low-density amorphous InGaZnO4 (5.53 g/cm³), O atom (bonded to 2 In and 2 Ga; 3.86 Å from the defect) at an O vacancy (charge 0; the missing O was bonded to 2 In, 1 Ga and 1 Zn; nearest metals Ga at 1.4 Å, Zn at 1.6 Å, In at 2.5 Å, In at 2.9 Å and Ga at 3.1 Å) / HSE06 on r²SCAN geometries (remark: such values missed their lab check; a learned potential made the glass) / ¹⁷O C_Q: -2.73 MHz